First-principles data

β-phase Si₃N₄ (101̄0) surface functionalized with NH₂ at 4.5 groups/nm² and NH at 4.5 groups/nm², etch step (*N)3Si(NH2) + HF(g) + NH3(g) → (*N)3SiF + NH3(g) + NH3(g) (HF replacing NH2, with NH3 as the proton's relay), A_cell = 1.32 nm²; transition-state theory on RPBE//r2SCAN+rVV10 (remark: r2SCAN+rVV10 missed its lab check on barriers); log10 of the rate constant of crossing the barrier in s⁻¹ (from an intermediate, 25 °C) 1.0; log10 of the rate constant of crossing the barrier in s⁻¹ (from an intermediate, 250 °C) 6.7; log10 of the rate constant of crossing the barrier in s⁻¹ (from an intermediate, 600 °C) 9.8
Si(001)-2x1:H, reaction H* + H* → H2(g) (recombinative desorption) at facing atoms of two dimer rows (Ge-H and Ge-H), in-plane supercell area 2.36 nm²; transition-state theory on rev-vdW-DF2//r2SCAN+rVV10 (remark: r2SCAN+rVV10 missed its lab check on barriers; the path was followed in a higher electronic state); common logarithm of the reaction rate constant over the barrier (s⁻¹) at T = 400 °C 1.1; common logarithm of the reaction rate constant over the barrier (s⁻¹) at T = 600 °C 4.0; common logarithm of the reaction rate constant over the barrier (s⁻¹) at T = 800 °C 5.8; common logarithm of the reaction rate constant over the barrier (s⁻¹) at T = 1000 °C 7.0
α-cristobalite SiO₂(101) with 4.9 Q3 silanols (single Si-OH) per nm², reaction O-AlMe2* + N2H4 → O-AlMe(NHNH2)* + CH4 (co-reactant's ligand exchange; following O-H* + AlMe3 → O-AlMe2* + CH4; the grafted Al is bonded to one O and one OH of the surface), in-plane supercell area 1.63 nm²; transition-state theory on r2SCAN+rVV10 (remark: this method missed its lab check on barriers); log10[k(100 °C)/s⁻¹], starting from the adsorbed state 2.4; log10[k(200 °C)/s⁻¹], starting from the adsorbed state 4.4; log10[k(300 °C)/s⁻¹], starting from the adsorbed state 5.7; log10[k(400 °C)/s⁻¹], starting from the adsorbed state 6.6
otherwise hydrogen-terminated Si(001) 2x1 surface with rebonded SB-type steps, reaction SiHCl3(g) → SiCl3* + H* (dissociative adsorption) at the two atoms of the upper terrace's last dimer (bare Si and bare Si), in-plane supercell area 4.73 nm²; transition-state theory on rev-vdW-DF2//r2SCAN+rVV10 (remark: r2SCAN+rVV10 missed its lab check on barriers); log10[k(800 °C)/s⁻¹], starting from the adsorbed state 10.0; log10[k(1000 °C)/s⁻¹], starting from the adsorbed state 10.3
4H-polytype SiC, (0001) surface with bilayer steps, remaining dangling bonds terminated by H, reaction SiH2(g) + CH3* → CH2(SiH3)* (insertion in a surface bond) at a surface C atom at a step's edge, H adsorbed on a neighbouring C atom, 2.62 nm² slab cell; transition-state theory on r2SCAN+rVV10 (remark: not checked against measurements); log10[k(1100 °C)/s⁻¹], starting from the adsorbed state 8.7; log10[k(1350 °C)/s⁻¹], starting from the adsorbed state 9.3; log10[k(1600 °C)/s⁻¹], starting from the adsorbed state 9.7
hydroxylated monoclinic HfO₂(1̄11) with 2.3 terminal and 2.3 bridging OH/nm², reaction O-H* + Si(nPr)(OMe)3 → O-Si(nPr)(OMe)2* + MeOH (first ligand exchange), in-plane supercell area 1.31 nm²; transition-state theory on r2SCAN+rVV10 (remark: this method missed its lab check on barriers; a lower path may exist); log10[k(100 °C)/s⁻¹], starting from the adsorbed state 5.2; log10[k(200 °C)/s⁻¹], starting from the adsorbed state 6.9; log10[k(300 °C)/s⁻¹], starting from the adsorbed state 8.0; log10[k(400 °C)/s⁻¹], starting from the adsorbed state 8.8
hydroxylated α-Al2O3(0001), with 15.3 bridging OH per nm², reaction O-H* + TaCl5 → O-TaCl4* + HCl (first ligand exchange), 1.37 nm² cell; transition-state theory on ωB97M-V//r2SCAN+rVV10 (remark: r2SCAN+rVV10 missed its lab check on barriers; a lower path may exist); log10 k_int (k_int in s⁻¹, from an intermediate) at 100 °C 2.0; log10 k_int (k_int in s⁻¹, from an intermediate) at 200 °C 4.4; log10 k_int (k_int in s⁻¹, from an intermediate) at 300 °C 6.0; log10 k_int (k_int in s⁻¹, from an intermediate) at 400 °C 7.1
bare hexagonal La2O3(0001), reaction HfCl4 → HfCl3* + Cl* (dissociative adsorption), in-plane supercell area 1.20 nm²; transition-state theory on RPBE//r2SCAN+rVV10 (remark: r2SCAN+rVV10 missed its lab check on barriers; a lower path may exist; the saddle may be that of another motion); log10[k(100 °C)/s⁻¹], starting from the adsorbed state 8.0; log10[k(200 °C)/s⁻¹], starting from the adsorbed state 8.9; log10[k(300 °C)/s⁻¹], starting from the adsorbed state 9.5; log10[k(400 °C)/s⁻¹], starting from the adsorbed state 9.9
strained Si(001)-2x1:Cl (−3.0% in-plane, negative for compression), reaction Sn (second layer) + Si (top layer) → Sn (top layer) + Si (second layer) (direct exchange between the top two layers; the two bonded atoms swap places directly, with no adatom or vacancy to help), in-plane supercell area 2.22 nm²; transition-state theory on RPBE//r2SCAN+rVV10 (remark: not checked against measurements); common logarithm of the reaction rate constant over the barrier (s⁻¹) at T = 400 °C -3.0; common logarithm of the reaction rate constant over the barrier (s⁻¹) at T = 600 °C 0.8; common logarithm of the reaction rate constant over the barrier (s⁻¹) at T = 800 °C 3.2; common logarithm of the reaction rate constant over the barrier (s⁻¹) at T = 1000 °C 4.9
(2×1)-reconstructed Ge(100) carrying one Cl on every dimer atom, etch step (*Ge)2GeCl2 + Cl(g) → (*Ge)GeCl3 + *Ge• (Cl• breaking the Ge-Ge back bond; once the site has reacted with 1 Cl2), 1.28 nm² slab cell; transition-state theory on RPBE//r2SCAN+rVV10 (remark: r2SCAN+rVV10 missed its lab check on barriers; includes the strain of a crowded layer; semilocal DFT tends to lower or remove radicals' barriers; the path was followed in a higher electronic state); log10 of the kinetic constant in s⁻¹ for the adsorbed molecule passing over the barrier at 25 °C 4.9
otherwise clean Si₀.₇₅Ge₀.₂₅(001) 2×1 surface, reaction Cl* + H* → HCl(g) (recombinative desorption) at the two atoms of one dimer (Si-Cl and Si-H), in-plane supercell area 2.41 nm²; transition-state theory on RPBE//r2SCAN+rVV10 (remark: r2SCAN+rVV10 missed its lab check on barriers; a higher saddle may lie on the way; one random arrangement of the alloy; the products lie above the transition state; the saddle may be that of another motion; the surface rearranged as it relaxed); common logarithm of the reaction rate constant over the barrier (s⁻¹) at T = 400 °C -2.6; common logarithm of the reaction rate constant over the barrier (s⁻¹) at T = 600 °C 1.3; common logarithm of the reaction rate constant over the barrier (s⁻¹) at T = 800 °C 3.8; common logarithm of the reaction rate constant over the barrier (s⁻¹) at T = 1000 °C 5.5